First-principles data

- Sr2ZrPbO6 (space group P21/c): r2SCAN meta-GGA cell volume per atom 14 Å³/atom
- BaSr3Bi2O (space group Immm): HSE06 hybrid DFT E_f -1.5 eV/atom